| formula | symmetry | functional | remark | net magnetization [μB per atom] |
|---|---|---|---|---|
| InTiIrO5 | No. 156 | r2SCAN+U | the magnetic order is undecided | 0.04 |